- ZrSSe, two-dimensional crystal, -1.5% biaxial strain in its plane: WC theoretical smallest direct gap 1.156 eV
- CdCl2 (space group R-3m, No. 166), +1.5% uniaxial strain along [1-100]: DFT (LDA) (remark: without LO-TO splitting) ω_max(Γ) 237 cm^-1